First-principles data

r2SCAN predicts that a Ga atom (bonded to 5 O; 2.70 Å from the defect) at interstitial H (charge -1; as H on metal; nearest metals Zn at 1.6 Å, Zn at 1.7 Å, Ga at 2.7 Å, Zn at 3.1 Å and In at 3.1 Å) in low-density amorphous InGaZnO4 (5.24 g/cm³) (remark: such values missed their lab check; a learned potential made the glass; usually not the lowest form at this charge) has a ⁷¹Ga C_Q of 7.0 MHz and a quadrupolar asymmetry parameter η_Q of 0.79.